- TaWO4 [Cm]: optB88-vdW DOS within ~0.2 eV of E_F 0.346 states/eV per atom